First-principles data

DFT (LDA) gives the neutral oxygen vacancy (site 1 of 3) in Ta₂O₅ [Pbam, orthorhombic] (Ta-rich case, periodic cell with 28 atoms) a formation enthalpy of 2.13 eV. DFT-PBE predicts that a rock-salt TiC(110) slab [Fm3̄m, cubic] (12.3 Å thin film) has a work function φ of 3.91 eV. Experiment gives the (110) surface of TiC (Fm-3m) a work function of 3.7 eV ((110) face).